Calculated properties

* the aqueous cleavage of the Si-Si bond of Si(OH)3-SiH3 (a cluster model of silicon) by F⁻ with NH4⁺, 3 further explicit waters, etchant at 1 mol/L, its parts already together, associative path: DLPNO-CCSD(T)/CBS//B3LYP-D4 plus ωB97M-V/SMD solvation (remark: this method missed its lab check) Gibbs energy barrier at 25 °C (largest rise from the reactants or any minimum reached first) 59.9 kJ/mol, log10 of the Eyring rate per bond in s⁻¹ (25 °C, 1 mol/L of preassociated etchant) 2.3
* gas-phase reaction Co(iPr-amd)2 → CoH(iPr-amd) + CH3CH(CH3)NC(CH3)NC(CH3)CH3, iPr-amd: N,N'-diisopropylacetamidinate: ωB97M-V//PBE0-D3(BJ) (remark: not checked against measurements) reaction enthalpy at 298 K 241.0 kJ/mol
* the reaction 3/2 MoSi2(s) + MoOCl4(g) → 1/2 Mo5Si3(s) + 1/2 SiO2(s) + SiCl4(g): RPBE//rev-vdW-DF2 (remark: this method missed its lab check, putting depositions too far uphill) electronic reaction energy -3.07 eV, reaction free energy with each gas at 1 bar (200 °C) -2.92 eV, reaction free energy with each gas at 1 bar (300 °C) -2.89 eV, reaction free energy with each gas at 1 bar (400 °C) -2.87 eV
* monoclinic (P21/c) ZrO2 with Sn on 25% of the cation sites, stress-free, one quasi-random Zr24Sn8O64 cell: r²SCAN+rVV10 effective coordination number of Sn 6.0, mean bond length of Sn 2.080 Å, effective coordination number of Zr 6.4, mean bond length of Zr 2.130 Å, effective coordination number of O 3.2, mean bond length of O 2.121 Å
* the aqueous cleavage of the Ge-O bond of Ge(OH)3-OGe(OH)3 (a cluster model of GeO2) by HF2⁻, 3 further explicit waters, etchant at 1 mol/L, associative path: ωB97M-V/C-PCM//B3LYP-D4 (remark: this method missed its lab check) Gibbs energy of the product complex relative to the separated reactants (25 °C) 4.1 kJ/mol
* gaseous CrH, name: chromium monohydride: ωB97X-D3(BJ) Cr-H distance 1.672 Å
* pristine W(110), reaction HfCp(NMe2)3 → Hf(C5H5)(NMe2)2* + NMe2* (HfCp(NMe2)3 = (cyclopentadienyl)tris(dimethylamido)hafnium) at a full inhibitor layer of 1,3-dimethylimidazol-2-ylidene (bound by IMe → C5H7N2* + ½ H2; 3.4 per nm²), cell footprint 1.48 nm²: optB88-vdW//r²SCAN+rVV10 (remark: not checked against measurements; from a constrained structure, not a true saddle; the inhibitors move aside, over an unknown barrier) transition-state energy (relative to the separated reactants) 4.79 eV, activation barrier (from the adsorbed state) 5.80 eV, shift of the transition-state energy by the inhibitor (inhibited less uninhibited surface, each at its best site) 7.03 eV
* SrNi2As2 (I4/mmm), r2SCAN-optimized geometry: r²SCAN+SOC product ρλ of resistivity and mean free path (constant mean free path, along a) 9.73 ×10⁻¹⁶ Ω m², product ρλ of resistivity and mean free path (constant mean free path, along c) 22.9 ×10⁻¹⁶ Ω m², product ρλ of resistivity and mean free path (constant mean free path, from the conductivity's mean over directions) 12.0 ×10⁻¹⁶ Ω m²
* monoclinic HfO2, F_O–H_i, oxygen site having 4 hafnium neighbours, mean distance 2.20 Å, excess of spin-up over spin-down worth 1 μB at charge -1 and 0 μB at charge -2, charge -1 relaxed to a metastable form: r2SCAN meta-GGA (remark: it has rearranged away from the named sites; one charge is never the lowest (negative U); from an extrapolated curve; such barriers missed their lab check, and real ones can be far lower) Marcus capture barrier (electron capture at charge -1) 0.13 eV
* reaction H2* → 2 H* on Ru(0001) precovered with 1.3 cymene per nm², 1.59 nm² cell, cymene: p-cymene: optB88-vdW//rev-vdW-DF2 (remark: not checked against measurements; an adsorbed state may be short-lived) reaction energy (each species adsorbed separately) -0.79 eV
* Al3Ta (I4/mmm), (102) surface plane, axes: 3.8 × 3.8 × 8.6 Å: RPBE//rev-vdW-DF2 (remark: not checked against measurements) surface energy 2.05 J/m²
* AlN(10-10) with coadsorbed NH2 and H, one on each first-layer Al and N atom, respectively, Hf atom (in C6H18HfN3; bonded to 3 N, and to 2 N of the surface) of the adsorbed product of the step N-H* + Hf(NMe2)4 → N-Hf(NMe2)3* + HNMe2, θ = 1.08 nm⁻²: HSE06 ΔSCF on r²SCAN+rVV10 geometries (remark: not checked against measurements; the product may have lower forms; less sure for a transition metal in a compound) core-level Hf 4f7/2 binding-energy shift (relative to Hf bonded to 4 N in gaseous Hf(NMe2)4) -1.18 eV
* ligand-exchange pathway from GaF3 + Al(CH3)2Cl to GaClF2 + Al(CH3)2F in the gas phase: PBE0-D3(BJ)//ωB97X-D3(BJ) (remark: not checked against measurements) reaction enthalpy at 298 K -55.9 kJ/mol
* transition state for diffusion of O into the Si-terminated tetragonal MoSi2(112) surface, most weakly bound O adatom at a coverage of 4.8 atoms/nm² (4 per cell), the rest remaining adsorbed, between its most stable surface site and its most stable subsurface site within 2.15 Å of the surface: rev-vdW-DF2 height of O above the clean surface's top atoms -0.53 Å, distance from O to the nearest Si 1.76 Å, distance from O to the nearest other O of the layer 2.29 Å, Bader charge of O -1.54 e
* amorphous In-Ga-Zn oxide (In:Ga:Zn = 3:1:1), O atom (neighbours Ga at 1.95 Å (which has 5 O), In at 2.12 Å (6 O), In at 2.18 Å (6 O), In at 2.18 Å (6 O)), defect-free, quenched sample 3, 1 eV broadening, energy scale calibrated to ZnO's measured peak: r²SCAN with a full core hole (remark: such values missed their lab check; a learned potential made the glass) onset of the O K-edge absorption (where the cross-section reaches 0.25 Mb) 532.31 eV, centroid of the O K-edge absorption (over 528 to 548 eV) 538.69 eV, peak energy of the O K-edge absorption (1st of 2 peaks) 534.1 eV, peak energy of the O K-edge absorption (2nd of 2 peaks) 539.3 eV
* CoSi (P2_13), random substitution of cobalt by silicon, 12.0 defects per 100 lattice sites, i.e. 24% of the Co sublattice: DFT (PBEsol) (remark: the lattice partly rebuilt itself on relaxing; a cell changed shape, which a film might not allow; not fully relaxed) density of states at the Fermi level 0.41 states/(eV atom)
* wz-AlN with Y on 16.7% of all cation sites, ordered into alternate cation layers along c, supercell of Al40Y8N48, σij = 0 for all components: HSE06 hybrid DFT (remark: not checked against measurements) lattice constant a 3.225 Å, lattice constant c 5.091 Å
* H-terminated Si(001)-2×1 (except at the reaction site), reaction B(CH3)3(g) → B(CH3)2* + CH3* (dissociative adsorption) at the two atoms of one dimer (bare Si and bare Si), calculated in a cell of 2.36 square nanometers: r²SCAN+rVV10 (remark: its k-points omit Γ, so the gap may be too wide) highest occupied level of the slab (before the step, relative to vacuum) -5.15 eV, lowest unoccupied level of the slab (before the step, relative to vacuum) -3.99 eV
* bond scission of adsorbed CHCHC that gives CHC* and CH* on Si-terminated WSi2(112) with the tetragonal crystal structure: optB88-vdW//rev-vdW-DF2 (remark: the same calculation in rev-vdW-DF2 missed its lab check; a much lower path may exist) activation barrier from the adsorbed reactant 2.32 eV
* amorphous indium gallium zinc oxide with an atomic ratio of In:Ga:Zn = 4:1:1, O atom (of a hydroxyl; neighbours Zn at 1.92 Å (which has 5 O), In at 2.26 Å (5 O); H at 0.974 Å; 0.97 Å from the defect) at interstitial H (charge -1; as a hydroxyl; nearest metals Zn at 2.5 Å, In at 2.8 Å, In at 2.8 Å, Ga at 3.0 Å and Ga at 3.1 Å): HSE06 ΔSCF on r²SCAN geometries (remark: a learned potential made the glass; it may ionize in a larger cell; metals trap two of the electrons, and in HSE06 such forms are almost never as stable as charge +1; without the cell's charged background, about 0.2 eV higher per unit of positive charge) core-level O 1s binding-energy shift (relative to its element's mean in the defect-free film) 0.42 eV
* boron–rhenium neutral-atom pair in isolation, lowest-lying state found, taken as positive with the positive pole at Re: scalar-relativistic r²SCAN dipole moment (0.2 Å apart) 1.08 D, dipole moment (0.25 Å apart) 1.28 D, dipole moment (0.3 Å apart) 1.46 D, dipole moment (0.35 Å apart) 1.49 D, dipole moment (0.4 Å apart) 1.44 D, dipole moment (0.45 Å apart) 1.48 D
* 4H-SiC (P6_3mc), Cr_Si center, 4H polytype, charge -2, spin 2, on the quasi-cubic site of Si, about C3v symmetry, nucleus: C with 4 Si at 1.87 to 1.92 Å, 4.8 Å from the atom with the most spin, mean of 3 alike: HSE06 hybrid DFT isotropic ¹³C hyperfine coupling a 1.46 MHz, axial ¹³C hyperfine coupling b (A∥ = a + 2b) 0.22 MHz, net spin on the atom (in its Voronoi cell) 0.004 electrons, net s spin on the atom (in its PAW sphere) 0.001 electrons, net p spin on the atom (in its PAW sphere) 0.001 electrons
* A15 Nb3Ir, r2SCAN-optimized geometry: PBEsol + Boltzmann transport with a constant mean free path (remark: the same calculation in r2SCAN missed its lab check; the mean Hall coefficient's sign depends on the scattering that is assumed) ordinary weak-field Hall coefficient at 295 K (negative if electron-like) -1.17 ×10⁻¹⁰ m³/C
* (100) germanium with a 2×1 dimer reconstruction and every dimer atom singly F-terminated, etch step (*Ge)2GeF2 + HF(g) → (*Ge)GeF3 + *GeH (HF breaking the Ge-Ge back bond; once the site has reacted with 1 F2), computational cell spanning 1.28 nm² in the surface plane: RPBE//r²SCAN+rVV10 (remark: not checked against measurements) adsorption energy before reaction (negative if bound) -0.07 eV, reaction energy (from the separated reactants to the product) 0.42 eV
* α-Al2O3 (R-3c), Fe_Al center, net magnetization 4 μB (q = +1), 5 μB (q = 0), metastable geometry for q = +1: r2SCAN meta-GGA (remark: this method missed its lab check) transition level above valence band (+1/0) 0.92 eV, transition level below conduction band (+1/0) 6.23 eV
* Si0.5Ge0.5(100)-(2×1), with one H on each dimer atom, etch step (*Si)Si(OH)3 + H2O(g) → *SiH + Si(OH)4(g) (H2O breaking the last Si-Si back bond; once the site has reacted with 2 H2O), at the Si that starts bonded to O at 1.63, O at 1.64, O at 1.65 and Si at 2.36 Å, whose 2.36 Å bond breaks, 1.22 nm² cell: r²SCAN+rVV10 (remark: one random arrangement of the alloy; so low a frequency is only rough) lower bound on the transition state's imaginary frequency 153 cm-1
* interstitial H in the SiO2/Si(110) interface region, 0.2 Å into the Si from interface 1, bonded to 1 Si at charge +1, bonded to 1 Si at charge -1, Fermi level at the VBM of Si, against H2 molecules: HSE06 hybrid DFT (remark: one site in one model; its depth differs with its charge; not checked against measurements) formation energy (charge -1) 2.26 eV
* OsAl (Pm-3m), 0.2 at% Al above stoichiometry: r²SCAN + transition-state theory with r²SCAN vibrations (remark: this method missed its lab check on diffusion in compounds; uses lower magnetic states in which it wasn't relaxed; a lower path may exist) Arrhenius activation energy at 300 °C of the net-transport (not tracer) diffusivity of whole formula units 3.84 eV, log10 of the net-transport (not tracer) diffusivity of whole formula units in cm²/s at 100 °C -56.0, log10 of the net-transport (not tracer) diffusivity of whole formula units in cm²/s at 300 °C -37.9, log10 of the net-transport (not tracer) diffusivity of whole formula units in cm²/s at 400 °C -32.8, prefactor of the net-transport (not tracer) diffusivity of whole formula units 9e-05 cm²/s, activation volume of the net-transport (not tracer) diffusivity of whole formula units 1.01 atomic volumes
* sellaite (MgF2), Y_Mg center: HSE06 hybrid DFT distance from the Y atom to its nearest neighbour, F (charge +1) 2.12 Å, displacement of the Y atom from the lattice site (charge +1) 0.01 Å, distance from the Y atom to its nearest neighbour, F (charge 0) 2.16 Å, displacement of the Y atom from the lattice site (charge 0) 0.00 Å
* Ta_5 on the (101) surface of α-cristobalite SiO2 bearing 4.9 F atoms per nm²: r²SCAN+rVV10 (remark: this method missed its lab check; reactions weren't searched for, so a lower one may exist) energy of a form that breaks surface bonds, relative to the lowest intact form -2.08 eV
* dissociation of gas-phase SiFCl⁺ into SiF⁺ and Cl: ωB97M-V//ωB97X-D3(BJ) (remark: not checked against measurements) dissociation energy at 0 K 1.78 eV
* wz-GaN:Ca,Hf with 16.7% Ca and 16.7% Hf as percentages of all cation sites, film orientation (0001), 0% biaxial strain, Ga32Ca8Hf8N48 simulation cell, one quasi-random structure: r²SCAN+rVV10 mean Born effective charge of N (perpendicular to c) -2.76 e, mean Born effective charge of N (along c) -2.89 e